Calculated properties

Calculations on Mo3W5N8 (C2/m) with TPSS yield an atomic volume of 10.1 Å³ per atom.